Computed values

1. Ba3PdO4 (Cmcm): r2SCAN+rVV10 atomic volume 19.1 Å^3/atom